Calculated properties

r2SCAN predicts that Sr5Pd2Zn5 (#12) has a formation energy of -0.4 eV per atom.